Pt (platinum) (space group Fm-3m, No. 225), [11-2]-oriented open step edge on the (111) face, unreconstructed, one layer high by RPBE on rescaled PBEsol geometries (remark: not checked against measurements; fitted to a few narrow terraces) -> step-step interaction coefficient A (energy per unit length A/w², terrace width w) 1431 meV Å
Cu (copper) (space group Fm-3m, No. 225), [1-10]-oriented step edge on the (110) face, unreconstructed, one layer high by RPBE on rescaled PBEsol geometries (remark: not checked against measurements; not converged with the slab's thickness or the k-mesh; not resolved from the numerical error) -> step-step interaction coefficient A (energy per unit length A/w², terrace width w) 54 meV Å
MoSi2, step along [1-11] on the (110) surface, C11b structure, unreconstructed, one layer high by RPBE on rescaled PBEsol geometries (remark: not checked against measurements; not resolved from the numerical error) -> step-step interaction coefficient A (energy per unit length A/w², terrace width w) 91 meV Å
NiSi2 (nickel disilicide), [11-2]-oriented open step edge on the (111) face, fluorite structure, unreconstructed, one layer high by RPBE on rescaled PBEsol geometries (remark: not checked against measurements; not resolved from the numerical error) -> step-step interaction coefficient A (energy per unit length A/w², terrace width w) -226 meV Å